Computed values

Task: estimate the r2SCAN result for O interstitial near the amorphous Al2O3/amorphous In3GaZn2O8 interface (a-In3GaZn2O8, distance to interface 1: 2.8 Å, bonded neighbors at q = +2: 1 In, 1 O, 1 Zn, at q = -2: 1 Al, 2 In, 1 Zn) (remark: one site in one model; the glass itself may hold the carrier; not converged with the cell's size; the same calculation in HSE06 missed its lab check).
Answer: +1/0 trap level above the valence band edge of amorphous In3GaZn2O8 0.43 eV

Task: estimate the r2SCAN on r2SCAN+rVV10 geometries result for a slab model of the monoclinic ZrO2 (-111) surface (P21/c, free-standing, 6 cation layers) (with 2 H2O taken up on each face, doped with 1 La for Zr and 1 interstitial H per 44 Å² cell, dopants in the middle layers) (remark: not checked against measurements; sensitive to the arrangement of H).
Answer: abs. change in face-to-face E_vac offset (doped vs. undoped) 0.36 eV

Q: What does PBEsol ΔSCF on HSE06 geometries give for a Ga atom (bonded to 5 O at 1.85 to 2.20 Å; 3.3 Å from the defect's centre; 4.1 Å into the amorphous InGaZnO4 from the interface) at interstitial H (charge +1; 6.8 Å into the amorphous InGaZnO4 from the interface) in a stack of amorphous HfO2/amorphous InGaZnO4 heterostructure (remark: atoms' shifts narrowly missed their lab check; one small model of the interface)?
A: The Ga 2p core-electron binding energy shift (ΔCEBE), zeroed at the interior average of the amorphous InGaZnO4 film without the defect is 0.51 eV, the Ga 2p core-level shift in the initial-state approximation, relative to the average for atoms inside the amorphous InGaZnO4 in the absence of the defect is 0.48 eV and the screening contribution to the Ga 2p binding-energy shift with respect to the average inside the a-InGaZnO4 without the defect is 0.03 eV.

Q: What does r2SCAN with half a core hole give for an O atom (neighbours Zn at 1.90 Å (which has 4 O), Zn at 2.04 Å (4 O), In at 2.14 Å (5 O), In at 2.39 Å (6 O)) in amorphous In-Ga-Zn-O (In:Ga:Zn = 1:1:2) (quenched structure 8, no defects, broadening of 1 eV, energy axis shifted so the ZnO peak matches experiment) (remark: not checked against measurements; a learned potential made the glass)?
A: The O K-edge absorption cross section at the 1st of 5 peaks is 1.08 Mb, the O K-edge absorption cross section at the 2nd of 5 peaks is 0.95 Mb, the photoabsorption cross-section σ at the 3rd of 5 O K-edge peaks is 0.89 Mb, the O K-edge NEXAFS peak height (absolute cross section, 4th of 5 peaks) is 0.78 Mb and the O K-edge NEXAFS peak height (absolute cross section, 5th of 5 peaks) is 0.62 Mb.

Q: What does HSE06 give for a Pd dopant on a Ga site in GaAs (charge 0, spin 3/2, about Td symmetry, nucleus: Pd with 4 As at 2.45 to 2.46 Å, part of the defect and with the most spin) (remark: the ground state is unsure)?
A: The net unpaired spin inside the atomic Voronoi polyhedron is 0.883 electrons, the PAW-sphere s spin population of the atom is -0.003 electrons, the l = 1 component of the spin population in the atom's PAW sphere is 0.059 electrons and the Nd↑ − Nd↓ in the atom's PAW sphere is 0.628 electrons.

Q: What does r2SCAN give for (111) cleavage with Ni occupying interstitial sites on the fracture plane in Si (Fd-3m) (1.95 Ni atoms/nm² (1 per 4 primitive surface cells), charge-neutral supercell, cleaved between atomic layers 2.36 Å apart, Ni on the relaxed cleavage surface) (remark: may depend on the slab's thickness; on a k-mesh that may miss the band edges)?
A: The calculated slab band gap including surface states is 0.00 eV.

Q: What does rev-vdW-DF2 give for the band of the Si-O stretch of OH bonded to Si (mixed with the bend of OH bonded to Si; motion of the slab's own bonds; 8 modes per cell) at the reacting site before the step O-H* + HfCl4 → O-HfCl3* + HCl on alpha-cristobalite SiO2 (101) surface carrying 4.9 × 10¹⁴ single silanols/cm² (cell area 1.6 nm²) (remark: not checked against measurements)?
A: The per-cell infrared absorption intensity for light polarized normal to the surface is 530 km/mol.

Task: estimate the LDA on r2SCAN+rVV10 geometries result for a free-standing α-PbO2-type (Pbcn) TiO2(100) slab with 6 cation layers (reference cell for hkl: 4.5 × 5.5 × 4.9 Å, adsorbate loading per face: 3 H2O per 27 Å²) (remark: not checked against measurements; some molecules are loosely bound and turn easily; sensitive to the arrangement of H).
Answer: absolute value of the vacuum-level discontinuity across the film 0.02 eV